Computed values

An O atom (bonded to 1 In and 2 Ga; 3.34 Å from the defect) (the lower in shift of 2 such) at an O vacancy (charge 0; the missing O was bonded to 3 In and 1 Ga; nearest metals In at 1.7 Å, Ga at 2.1 Å, In at 2.3 Å, In at 2.4 Å and Ga at 3.0 Å) in amorphous In-Ga oxide (In:Ga = 1:2) was studied in r2SCAN (remark: not checked against measurements; a learned potential made the glass; with the core hole its sign may differ), where its O 1s binding energy shift in the initial-state approximation, relative to the O mean in the pristine film equals -0.45 eV and its initial-state O 1s core-level binding energy shift relative to the same atom in the defect-free structure equals 0.05 eV.
An O atom (bonded to 4 In; 3.14 Å from the defect) at an O vacancy holding two H (charge 0; as two H on metals; the missing O was bonded to 3 In; nearest metals In at 1.8 Å, In at 2.2 Å, In at 2.3 Å, In at 3.1 Å and In at 3.3 Å) in amorphous oxide of In and Zn in the atomic ratio 5:1 was studied in r2SCAN (remark: not checked against measurements; a learned potential made the glass; includes a lasting rearrangement of the glass; with the core hole its sign may differ), where its O 1s binding energy shift in the initial-state approximation, relative to the O mean in the pristine film equals 0.36 eV and its initial-state O 1s core-level binding energy shift relative to the same atom in the defect-free structure equals 0.23 eV.
An O atom (bonded to 3 Ga; 2.81 Å from the defect) at interstitial H (charge -1; as H on metal; nearest metals Ga at 1.6 Å, Ga at 2.3 Å, Ga at 2.8 Å, Ga at 2.9 Å and Zn at 3.0 Å) in amorphous oxide of Ga and Zn in the atomic ratio 5:1 was studied in r2SCAN (remark: not checked against measurements; a learned potential made the glass; usually not the lowest form at this charge; without the cell's charged background, about 0.2 eV higher per unit of positive charge; with the core hole its sign may differ), where its O 1s binding energy shift in the initial-state approximation, relative to the O mean in the pristine film equals 0.24 eV and its initial-state O 1s core-level binding energy shift relative to the same atom in the defect-free structure equals -0.04 eV.
An O atom (bonded to 2 In and 1 Ga; to 3 In without the defect; 2.73 Å from the defect) at an O vacancy with one H 4.4 Å away (charge -1; as H on metal; the missing O was bonded to 3 In; the metals nearest to the vacant site are In at 1.5 Å, In at 2.2 Å, Ga at 2.5 Å, In at 2.7 Å and In at 3.5 Å) in amorphous phase of In-Ga-Zn-O with 3:1:2 cation stoichiometry was studied in r2SCAN (remark: not checked against measurements; a learned potential made the glass; it may ionize in a larger cell; metals trap two of the electrons, and in HSE06 such forms are almost never as stable as charge +1; includes a lasting rearrangement of the glass; without the cell's charged background, about 0.2 eV higher per unit of positive charge; with the core hole its sign may differ), where its O 1s binding energy shift in the initial-state approximation, relative to the O mean in the pristine film equals -0.58 eV and its initial-state O 1s core-level binding energy shift relative to the same atom in the defect-free structure equals 0.13 eV.
An O atom (bonded to 2 In and 1 Zn; 2.67 Å from the defect) at interstitial H (charge +1; as a hydroxyl; nearest metals Zn at 2.4 Å, In at 2.5 Å, Zn at 2.7 Å, In at 2.7 Å and Ga at 3.0 Å) in amorphous phase of In-Ga-Zn-O with 2:1:3 cation stoichiometry was studied in r2SCAN (remark: not checked against measurements; a learned potential made the glass; includes a lasting rearrangement of the glass; without the cell's charged background, about 0.2 eV higher per unit of positive charge; with the core hole its sign may differ), where its O 1s binding energy shift in the initial-state approximation, relative to the O mean in the pristine film equals -0.11 eV and its initial-state O 1s core-level binding energy shift relative to the same atom in the defect-free structure equals 0.11 eV.
An O atom (bonded to 2 In and 1 Ga; 3.08 Å from the defect) at an O vacancy holding one H (charge +1; as H on metal; the missing O was bonded to 1 In, 1 Ga and 1 Zn; nearest metals Ga at 1.7 Å, In at 2.0 Å, Zn at 3.2 Å, Ga at 3.2 Å and In at 3.7 Å) in amorphous phase of In-Ga-Zn-O with 3:2:1 cation stoichiometry was studied in r2SCAN (remark: not checked against measurements; a learned potential made the glass; includes a lasting rearrangement of the glass; without the cell's charged background, about 0.2 eV higher per unit of positive charge; with the core hole its sign may differ), where its O 1s binding energy shift in the initial-state approximation, relative to the O mean in the pristine film equals -0.25 eV and its initial-state O 1s core-level binding energy shift relative to the same atom in the defect-free structure equals -0.07 eV.
An O atom (bonded to 1 Ga and 2 Zn; 3.76 Å from the defect) at an O vacancy (charge +2; the missing O was bonded to 4 Zn; nearest metals Zn at 1.9 Å, Zn at 2.0 Å, Zn at 2.3 Å, Zn at 2.4 Å and Ga at 2.9 Å) in amorphous Ga-Zn oxide (Ga:Zn = 1:5) was studied in r2SCAN (remark: not checked against measurements; a learned potential made the glass; without the cell's charged background, about 0.2 eV higher per unit of positive charge; with the core hole its sign may differ), where its O 1s binding energy shift in the initial-state approximation, relative to the O mean in the pristine film equals -0.34 eV and its initial-state O 1s core-level binding energy shift relative to the same atom in the defect-free structure equals 0.01 eV.
Within r2SCAN, an O atom (bonded to 3 Zn; to 1 In and 3 Zn without the defect; 3.39 Å from the defect) at an O vacancy with two H 4.3 Å away (charge 0; as two H on metals; the missing O was bonded to 4 In; the metals nearest to the vacant site are In at 2.2 Å, In at 2.7 Å, In at 2.7 Å, In at 2.9 Å and Zn at 3.0 Å) in amorphous oxide of In and Zn in the atomic ratio 1:2 (remark: not checked against measurements; a learned potential made the glass; includes a lasting rearrangement of the glass; with the core hole its sign may differ) is found to have an O 1s binding energy shift in the initial-state approximation, relative to the O mean in the pristine film of -0.79 eV and an initial-state O 1s core-level binding energy shift relative to the same atom in the defect-free structure of -0.71 eV.
An O atom (bonded to 3 Ga; 3.28 Å from the defect) at an O vacancy (charge 0; the missing O was bonded to 3 Ga; nearest metals Ga at 1.4 Å, Ga at 1.8 Å, Ga at 2.2 Å, Ga at 2.8 Å and Ga at 3.0 Å) in Ga2O3 (amorphous) was studied in r2SCAN (remark: not checked against measurements; a learned potential made the glass; with the core hole its sign may differ), where its O 1s binding energy shift in the initial-state approximation, relative to the O mean in the pristine film equals 0.51 eV and its initial-state O 1s core-level binding energy shift relative to the same atom in the defect-free structure equals 0.24 eV.
An O atom (bonded to 2 In and 2 Ga; 3.97 Å from the defect) at interstitial H (charge -1; as a hydroxyl; nearest metals In at 2.4 Å, In at 2.5 Å, In at 2.5 Å, In at 2.9 Å and Ga at 3.2 Å) in amorphous oxide of In and Ga in the atomic ratio 2:1 was studied in r2SCAN (remark: not checked against measurements; a learned potential made the glass; it may ionize in a larger cell; metals trap two of the electrons, and in HSE06 such forms are almost never as stable as charge +1; includes a lasting rearrangement of the glass; without the cell's charged background, about 0.2 eV higher per unit of positive charge; with the core hole its sign may differ), where its O 1s binding energy shift in the initial-state approximation, relative to the O mean in the pristine film equals 0.70 eV and its initial-state O 1s core-level binding energy shift relative to the same atom in the defect-free structure equals 0.33 eV.
Within r2SCAN, an O atom (bonded to 2 In and 2 Zn; 3.87 Å from the defect) at an O vacancy with one H 3.4 Å away (charge -1; as H on metal; the missing O was bonded to 3 In and 1 Zn; the metals nearest to the vacant site are Zn at 1.6 Å, In at 1.9 Å, In at 1.9 Å, In at 2.8 Å and In at 3.4 Å) in amorphous In-Zn oxide (In:Zn = 1:1) (remark: not checked against measurements; a learned potential made the glass; it may ionize in a larger cell; metals trap two of the electrons, and in HSE06 such forms are almost never as stable as charge +1; without the cell's charged background, about 0.2 eV higher per unit of positive charge; with the core hole its sign may differ) is found to have an O 1s binding energy shift in the initial-state approximation, relative to the O mean in the pristine film of 0.20 eV and an initial-state O 1s core-level binding energy shift relative to the same atom in the defect-free structure of -0.03 eV.
An O atom (bonded to 1 In, 1 Ga and 2 Zn; 3.46 Å from the defect) at an O vacancy with one H 4.2 Å away (charge -1; as H on metal; the missing O was bonded to 2 In, 1 Ga and 1 Zn; the metals nearest to the vacant site are In at 1.6 Å, In at 2.0 Å, Zn at 2.2 Å, Ga at 3.3 Å and Ga at 3.4 Å) in InGaZnO4 (amorphous) was studied in r2SCAN (remark: not checked against measurements; a learned potential made the glass; metals trap two of the electrons, and in HSE06 such forms are almost never as stable as charge +1; without the cell's charged background, about 0.2 eV higher per unit of positive charge; with the core hole its sign may differ), where its O 1s binding energy shift in the initial-state approximation, relative to the O mean in the pristine film equals 0.00 eV and its initial-state O 1s core-level binding energy shift relative to the same atom in the defect-free structure equals -0.04 eV.